First-principles data

KPtGe2 [Cmcm], (010) surface; r2SCAN meta-GGA; specific surface energy 0.34 J/m2
Sc4V23FeGe24 [C2], (110) surface; r2SCAN meta-GGA; specific surface energy 1.82 J/m2
monoclinic SrMg9Ag3 (11-1) surface [No. 12]; r2SCAN meta-GGA; specific surface energy 0.82 J/m2
Ca3MoO6 [R3], (0001) surface; r²SCAN+rVV10; specific surface energy 1.11 J/m2
cubic W31Cd (210) surface [No. 225]; r2SCAN meta-GGA; specific surface energy 3.76 J/m2
Pr3Re2O9 [P-1], (10-2) surface; r2SCAN meta-GGA; specific surface energy 1.01 J/m2
hexagonal LaPd5 (10-13) surface [No. 191]; r2SCAN meta-GGA; specific surface energy 1.58 J/m2
tetragonal palladium(II) selenide (310) surface [No. 135]; r2SCAN meta-GGA; specific surface energy 0.76 J/m2
hexagonal ZrTc2 (10-12) surface [No. 194]; r2SCAN meta-GGA; specific surface energy 2.65 J/m2
hexagonal YNi6Si4 (0001) surface [No. 187], without spin polarization; r2SCAN meta-GGA; specific surface energy 2.00 J/m2
rhombohedral MgTiMo(PO4)3 (11-20) surface [No. 161]; r²SCAN+U; specific surface energy 1.29 J/m2
Cs3Hg4 [C2/m], (20-1) surface; r²SCAN+rVV10; specific surface energy 0.19 J/m2
hexagonal Ti2SiC (20-21) surface [No. 194]; GGA-PBEsol; specific surface energy 2.29 J/m2
tetragonal Sc4SbTe3 (001) surface [No. 139]; r2SCAN meta-GGA; specific surface energy 0.40 J/m2
L12 Fe3Ga [Pm-3m], (110) surface; r2SCAN meta-GGA; specific surface energy 2.28 J/m2
tetragonal Mg2GeN2 (210) surface [No. 135]; r2SCAN meta-GGA; specific surface energy 1.16 J/m2
hexagonal HfZrAg2Ga2 (10-12) surface [No. 187]; r2SCAN meta-GGA; specific surface energy 1.50 J/m2
YPt5 [P6/mmm], (21-30) surface; r2SCAN meta-GGA; specific surface energy 1.71 J/m2
NdAlGe [I41md], (105) surface; r2SCAN meta-GGA; specific surface energy 1.08 J/m2
monoclinic Cu2SiTe3 (101) surface [No. 9]; r²SCAN+rVV10 (remark: may be polar); specific surface energy 0.52 J/m2
FeSi-type RuSi [P213], (321) surface; r2SCAN meta-GGA (remark: may be polar); specific surface energy 2.54 J/m2
orthorhombic CsHgSbSe3 (102) surface [No. 36]; r²SCAN+rVV10; specific surface energy 0.33 J/m2
tetragonal ZrFe2Si2 (001) surface [No. 139], without spin polarization; r2SCAN meta-GGA; specific surface energy 2.00 J/m2
cubic calcium zirconate (100) surface; r2SCAN meta-GGA (remark: perhaps lowered by a distortion); specific surface energy 1.06 J/m2